Computed values

1. a free-standing (001) film of 6 cation layers cut from polar orthorhombic (Pca21) Hf0.5Zr0.5O2, polar axis c, Hf and Zr in alternate planes, with 1 × (O²⁻ added on the positive face and O²⁻ taken off on the negative face) per 26 Å² cell, faces named by its polarization as cut: r²SCAN+rVV10 (remark: not checked against measurements; the film left that phase as it relaxed, and what it became depends on the search) surface excess stress per side of the slab, parallel to the 5.04 Å cell axis (negative if compressive) 0.97 N/m, excess stress per surface transverse to the 5.04 Å cell edge (positive values tensile) 4.56 N/m, absolute off-diagonal in-plane component of the excess stress tensor per face, with one axis along the 5.04 Å cell edge 5.53 N/m
2. substrate-free HfO2 film 2 cation layers thick, cut parallel to the (110) plane of the tetragonal P42/nmc crystal, indexed with a = 3.6 Å, b = 3.6 Å, c = 5.2 Å, 2 × (O → 2 F) per 26 Å² surface cell on each side: r²SCAN+rVV10 (remark: not checked against measurements; the film left that phase as it relaxed, and what it became depends on the search) surface excess stress per side of the slab, parallel to the 5.04 Å cell axis (negative if compressive) -0.72 N/m, excess stress per surface transverse to the 5.04 Å cell edge (positive values tensile) -2.49 N/m, absolute off-diagonal in-plane component of the excess stress tensor per face, with one axis along the 5.04 Å cell edge 0.00 N/m